formula	space group	theory	result
Rb₇NaZn₂O₆	#2	DFT (r2SCAN)	mean Bader basin volume (Rb) 26.0 Å³; mean Bader basin volume (Na) 9.4 Å³; mean Bader basin volume (Zn) 14.0 Å³; mean Bader basin volume (O) 19.4 Å³
Ba₃CoNb₂O₉	#164	r2SCAN+U	mean Bader basin volume (Ba) 21.4 Å³; mean Bader basin volume (Co) 9.1 Å³; mean Bader basin volume (Nb) 8.9 Å³; mean Bader basin volume (O) 12.8 Å³
Nb₂MnGa₃	#166	DFT (r2SCAN)	mean Bader basin volume (Nb) 16.6 Å³; mean Bader basin volume (Mn) 12.8 Å³; mean Bader basin volume (Ga) 15.1 Å³
RbAg(HF₂)₂	#23	DFT (r2SCAN)	mean Bader basin volume (Rb) 24.1 Å³; mean Bader basin volume (Ag) 22.3 Å³; mean Bader basin volume (H) 0.9 Å³; mean Bader basin volume (F) 15.6 Å³
ludwigite Ni₂MnO₂(BO₃)	-	r2SCAN+U	mean Bader basin volume (Ni) 8.6 Å³; mean Bader basin volume (Mn) 7.8 Å³; mean Bader basin volume (B) 1.5 Å³; mean Bader basin volume (O) 11.6 Å³
AgIn₂Po₃I	#8	r2SCAN+rVV10	mean Bader basin volume (Ag) 26.6 Å³; mean Bader basin volume (In) 26.8 Å³; mean Bader basin volume (Po) 45.9 Å³; mean Bader basin volume (I) 49.8 Å³
CsSc(CO₃)₂	#15	DFT (r2SCAN)	mean Bader basin volume (Cs) 33.8 Å³; mean Bader basin volume (Sc) 8.6 Å³; mean Bader basin volume (C) 3.1 Å³; mean Bader basin volume (O) 15.7 Å³
Y₂NiIr₃Ga₄	#115	DFT (r2SCAN)	mean Bader basin volume (Y) 15.1 Å³; mean Bader basin volume (Ni) 14.6 Å³; mean Bader basin volume (Ir) 24.8 Å³; mean Bader basin volume (Ga) 13.9 Å³
Nb4SiC2As	P-6m2	DFT (r2SCAN)	mean Bader basin volume (Nb) 12.7 Å³; mean Bader basin volume (Si) 18.9 Å³; mean Bader basin volume (C) 11.8 Å³; mean Bader basin volume (As) 20.0 Å³
C₁₀H₁₁MnO₃	#11	r2SCAN+rVV10	mean Bader basin volume (Mn) 8.7 Å³; mean Bader basin volume (H) 6.3 Å³; mean Bader basin volume (C) 10.0 Å³; mean Bader basin volume (O) 18.9 Å³
C₆H₄ClN₃	#43	r2SCAN+rVV10	mean Bader basin volume (C) 10.6 Å³; mean Bader basin volume (H) 6.4 Å³; mean Bader basin volume (N) 12.5 Å³; mean Bader basin volume (Cl) 27.8 Å³
MgSnMoO₆	#102	DFT (r2SCAN)	mean Bader basin volume (Mg) 4.7 Å³; mean Bader basin volume (Sn) 9.8 Å³; mean Bader basin volume (Mo) 8.4 Å³; mean Bader basin volume (O) 13.2 Å³